Formula	Symmetry	System	Method	V/N [Å^3/atom]
Cu3GaSc2O6	C2/m	-	PET-MAD-S 1.6 (machine-learned potential)	12
TlMgO6I	P312	4 GPa	HSE06	12